Calculated properties

At the r²SCAN level, ordered Ta0.5Nb0.5Fe2 (P-3m1) shows a magnetization M of 1.45 μB per atom.
According to BEEF-vdW, Fr2NiF6 (Fm-3m) (+0.75% (001) biaxial strain) (remark: doubtful) has an electron effective mass of 4.80 m0.
At the r²SCAN level, Y4AgAuZn2 (Pmm2) shows a V/N of 23.0 Å³ per atom.
At the GGA-PBEsol level, cubic NiP2 (Pa-3) (remark: doubtful: differences from other cells or methods may come from unequal k-meshes, smearings or other settings) shows a Hill shear modulus of 103.5 GPa, a Young's modulus (Voigt–Reuss–Hill average) of 257.0 GPa, a c11 of 377.0 GPa, a c12 of 59.91 GPa and a c44 of 77.29 GPa.
According to HSE12, MgCdY6Zn4 (P4/mmm) has a calculated E_gap of 0.00 eV.
At the r²SCAN+D3(BJ) level, AuLi2S2 (I4/mmm) shows a formation energy from the elements of -0.86 eV/atom.
According to GGA-PBEsol, BaPtTeSe6 (P312) has a formation energy from the elements of -0.37 eV/atom.
At the SCAN level, Hg4S2SeTe (I-42m) shows a calculated E_gap of 0.00 eV.
At the vdW-DF3-opt2 level, Mg3Y3RhAgCu (P-6) shows a V/N of 21.4 Å³ per atom.
According to PET-OMat-S (machine-learned potential), W2S3 (P21/m) (+0.5% (001) biaxial strain) has a V/N of 16.7 Å³ per atom.
At the HSE level, Li2YScTe4 (Imma) shows a calculated E_gap of 1.35 eV.
At the PET-MAD-S 1.6+D3(BJ) (machine-learned potential) level, BeCd4S5 (I-4) (+2.25% (001) biaxial strain) shows a V/N of 22.5 Å³ per atom.